r²SCAN gives Sr2MnO2F2 (space group I4/mmm) (remark: not the ground state) an average volume per atom of 14 Å^3/atom.